DFT results

At the r2SCAN level, Ni2Ca3O6 (R-3c, no. 167) shows a magnetic moment of 0.2 μB per atom.